Calculated properties

magnesium- and titanium-codoped wurtzite GaN, with 16.7% and 16.7% of cation sites occupied, respectively, stress-free, one quasi-random Ga32Mg8Ti8N48 cell
functional: r2SCAN+rVV10
CN_eff(Ga): 3.9
mean bond length of gallium atoms: 1.947 Å
CN_eff(Mg): 3.9
mean bond length of magnesium atoms: 2.053 Å
CN_eff(Ti): 3.9
mean bond length of titanium atoms: 1.924 Å

sublimation 1/2 Zn2(C8H18NO)2(Et)2(s) → ZnC10H23NO(g) (C8H18NO has SMILES CC(CC(C)(C)[O-])N(C)C), molecular crystal, space group P-1, 1 formula unit per primitive cell
functional: rev-vdW-DF2
remark: this method missed its lab check on differences between like compounds
zero-point contribution to ΔH_sub: -3.4 kJ mol⁻¹

bare (100) face of W, one impact of a neutral 8 eV He atom, incident along the normal, on a line that passes 1.63 Å from W at the top and 1.06 Å from W 1.5 Å below the top, slab at 0 K, depths below the host's highest atom, negative above it
functional: r2SCAN molecular dynamics
remark: one trajectory, not a mean
kinetic energy carried by the projectile 23.4 fs into the trajectory: 1.11 eV
kinetic energy carried by the projectile 26.6 fs into the trajectory: 1.44 eV
kinetic energy carried by the projectile 39.5 fs into the trajectory: 3.39 eV
kinetic energy carried by the projectile 48.3 fs into the trajectory: 5.89 eV
kinetic energy carried by the projectile 52 fs into the trajectory: 6.54 eV
kinetic energy carried by the projectile 59.2 fs into the trajectory: 6.92 eV

amorphous SiO2 with 4.1 OH per nm², reaction O-[C5H15N2Si]* + HfCl4 → O-HfCl3* + [C5H15N2Si]Cl at a full inhibitor layer of tris(dimethylamino)(methyl)silane (bound by SiMe(NMe2)3 + H* → SiC5H15N2* + C2H7N; 1.4 per nm²), 1.45 nm² cell
functional: rev-vdW-DF2//r2SCAN+rVV10
remark: not checked against measurements; an unconfirmed saddle; one patch of a glass that a learned potential made; other bonds change too; the slab has a lower form
apparent barrier (transition state vs. separated reactants): 0.87 eV
transition-state energy relative to the adsorbed state: 1.49 eV